Task: estimate the r2SCAN result for diffusion of sulfur in bulk ruthenium (remark: this method missed its lab check).
Answer: activation energy including any defect formation 2.99 eV